First-principles data

C8H8BF2LiN2O4 (space group P2_1/m, #11), (010)-oriented surface, terminated by O (out of ON), with O, C, LiBF2, C, O, ON, C, 2 H, C, C, 2 H, 2 H, C, C, 2 H, C, ON, O, C, LiBF2, C, O, ON and C beneath, from the bulk band edges
functional: HSE06
ionization potential (IP): 9.59 eV

β-BeO, (001)-oriented surface, BeO-terminated, with BeO beneath, from the bulk band edges
functional: HSE06
ionization potential (IP): 8.30 eV

Sr2ScAlSe5 (space group Cmc2_1, #36), (010)-oriented surface, terminated by half a layer of Se, with Se beneath, from the bulk band edges
functional: HSE06
ionization potential (IP): 6.58 eV

ordered Mg0.5Hg0.5S (space group Cm, #8), (31-3)-oriented surface, MgHgS2-terminated, with MgHgS2 beneath, from the bulk band edges
functional: r2SCAN
ionization potential (IP): 6.10 eV

Mg3N2 (space group R-3c, #167), (0001)-oriented surface, N-terminated, with 3 Mg beneath, from the bulk band edges
functional: HSE06
ionization potential (IP): 5.72 eV

Sn(SeO3)2 (space group P2_1/c, #14), (10-2)-oriented surface, O-terminated, with O and O beneath, from the bulk band edges
functional: HSE06
ionization potential (IP): 9.63 eV

Mg2NiTa2O8 (space group C2/c, #15), (001)-oriented surface, O-terminated, with 2 O beneath, from the bulk band edges
functional: HSE06
ionization potential (IP): 7.87 eV

BaV3O8 (space group P2_1/m, #11), (001)-oriented surface, O-terminated, with O and V beneath, from the bulk band edges
functional: HSE06
ionization potential (IP): 8.74 eV